{"formula": "RhSSb", "sg": "P2_13", "case": "(001) face, 12.0 Å slab", "xc": "HSE06", "theoretical band gap [eV]": 0.81}
{"formula": "Pt2S3Se3Zr", "sg": "P3m1", "case": "As incorporated on the Se sublattice (As(Se)) (site 2 of 3), 1 out of 12", "xc": "rVV10", "substitutional energy [eV]": 0.47}
{"formula": "Cr4ScW", "sg": "F-43m", "xc": "PBEsol", "DOS near E_F (about ±0.4 eV) [states/eV per atom]": 0.738, "arithmetic mean of the Voigt and Reuss shear moduli [GPa]": 88.73, "Young's modulus (Voigt–Reuss–Hill average) [GPa]": 236.0, "C11 [GPa]": 336.0, "C12 [GPa]": 178.2, "C44 [GPa]": 95.95}
{"formula": "NbSSe3W", "sg": "Pmn2_1", "case": "Te incorporated on the S sublattice (Te(S)), 1 out of 4", "xc": "r2SCAN+D3(BJ)", "DOS near E_F (about ±0.4 eV) [states/eV per atom]": 0.398}
{"formula": "Ga3Pd2Sr", "sg": "P6/mmm", "case": "neutral Sr vacancy (V(Sr)), 36-atom cell, μ_i = μ_i(pure element)", "xc": "r²SCAN", "energy of formation [eV]": 3.27}
{"formula": "As2CrMo", "sg": "Pmc2_1", "case": "(110) face, 14.5 Å slab", "xc": "SCAN+rVV10", "remark": "doubtful", "DOS near E_F (about ±0.2 eV) [states/eV per atom]": 0.541, "spin polarization around the Fermi energy [%]": 38.66, "largest single-site spin moment (m_max) [μB]": 2.721}
{"formula": "CN2Ti3", "sg": "Cmcm", "case": "(001) face, 8.5 Å slab", "xc": "r²SCAN", "WF [eV]": 3.11}
{"formula": "HfNbRh6", "sg": "P4/mmm", "case": "neutral Hf-on-Nb antisite, 32-atom cell", "xc": "HISS", "DOS near E_F (about ±0.4 eV) [states/eV per atom]": 0.418}
{"formula": "AsNi5Te2", "case": "Bi incorporated on the As sublattice (Bi(As)) in a sheet, 1 out of 4", "xc": "r²SCAN", "remark": "doubtful: the reference from which the result counts may be unsound", "substitutional energy [eV]": 0.71}
{"formula": "tetragonal BiOBr", "sg": "P4/nmm", "xc": "mTASK", "theoretical E_g (direct) [eV]": 4.011, "experiment": "smallest direct gap = 3.0 eV (293 K, optical absorption)"}
{"formula": "AlPdTiZn", "sg": "F-43m", "xc": "PET-OMAD-S (machine-learned potential)", "remark": "without LO-TO splitting", "highest-frequency Γ mode without LO–TO splitting [cm-1]": 266}
{"formula": "Ge5Nb4Pt5", "sg": "P1", "case": "neutral interstitial O (O(i)), 28-atom cell, μ_i = μ_i(pure element)", "xc": "r²SCAN", "energy of formation [eV]": -1.18}
{"formula": "C15 Fe2La", "sg": "Fd-3m", "case": "neutral La-on-Fe antisite (La(Fe)), 24-atom simulation cell", "xc": "r²SCAN", "average outward displacement of the defect's nearest neighbors [Å]": 0.198, "maximum host-atom displacement Δr_max [Å]": 0.238}
{"formula": "Cu8ScSi8U3", "sg": "I4mm", "xc": "PBEsol", "calculated density [g cm⁻³]": 8.256, "mean nearest-neighbour (NN) spacing [Å]": 2.442, "a [Å]": 5.590, "cell length c [Å]": 19.21, "mean separation ⟨d⟩ between uranium and its 16 closest neighbors [Å]": 3.064, "mean separation ⟨d⟩ between scandium and its 16 closest neighbors [Å]": 3.060}
{"formula": "HfN5Ti2Zr2", "sg": "I4mm", "case": "neutral Ti-on-Zr antisite (Ti(Zr)) (site 2 of 2), 50-atom simulation cell", "xc": "r²SCAN", "DOS near E_F (about ±0.4 eV) [states/eV per atom]": 0.400}
{"formula": "Zr2WTiTe8", "sg": "C2/m", "case": "sheet, 1 layer", "xc": "HSE06", "DOS near E_F (about ±0.2 eV) [states/eV per atom]": 0.520}